Within PBEsol, Li2MgCdAs2 [P-4m2] is found to have a bulk modulus of 51 GPa.

Within PBEsol, TiTaNi2Si4 [Pmm2] is found to have a bulk modulus of 169 GPa.

FePt2Zn [P4/mmm] was studied in r²SCAN, where its bulk modulus equals 205 GPa.

SrY2O4 [Cmcm] was studied in PBEsol, where its bulk modulus equals 128 GPa.

Zr6RuInSi [P-6] was studied in PBEsol, where its bulk modulus equals 119 GPa.

Within PBEsol, Hf2Zr2N3 [C2/m] is found to have a bulk modulus of 222 GPa.

CuAgSiSSe2 [P21] was studied in PET-OMAD-S (machine-learned potential), where its bulk modulus equals 64 GPa.

FrHO [Cmc21] was studied in PET-MAD-S 1.6 (machine-learned potential) (remark: doubtful: it relaxed to a cell whose proportions differ from the given one's by over 8%), where its bulk modulus equals 21 GPa.

Within PBEsol, CuZrP2 [P4/nmm] is found to have a bulk modulus of 151 GPa.

Zn2Hg2SeTe2S [P1] was studied in Stillinger-Weber (force field), where its bulk modulus equals 61 GPa.

Within r²SCAN, ordered In0.25Ga0.75Se [Pm-3m] is found to have a bulk modulus of 62 GPa.

Within r²SCAN, LaYCu2S2Te2 [Pc] is found to have a bulk modulus of 66 GPa.

Ca2SCl2 [R-3m] was studied in HSE06+D3(BJ), where its bulk modulus equals 30 GPa.

Sr2Ga2Ge [C2/m] was studied in PET-MAD-S 1.6 (machine-learned potential), where its bulk modulus equals 41 GPa.

Ba2Mg2Ga [C2/c] was studied in PBEsol, where its bulk modulus equals 24 GPa.

Within PBEsol, Hf3Ti2In3 [P63/mcm] is found to have a bulk modulus of 115 GPa.

Within PBEsol, Mn3Co [I4/mmm] (remark: doubtful) is found to have a bulk modulus of 227 GPa.

Mg4Se2IBr3 [Cm] was studied in rVV10, where its bulk modulus equals 28 GPa.

SrPbZr3O8 [Cm] was studied in r²SCAN, where its bulk modulus equals 103 GPa.

Zr4PtCu [P4/mmm] was studied in EAM (force field), where its bulk modulus equals 118 GPa.

Hf3Ti3GeSi2 [P-62m] was studied in PET-MAD-S 1.6 (machine-learned potential), where its bulk modulus equals 124 GPa.

Pt8Ag [P-31m] was studied in SevenNet-l3i5 (machine-learned potential), where its bulk modulus equals 212 GPa.

GaAlS3 [Pnma] was studied in PET-OMat-S (machine-learned potential), where its bulk modulus equals 40 GPa.

Within PBEsol, Ag3Zn3In [P63/m] is found to have a bulk modulus of 100 GPa.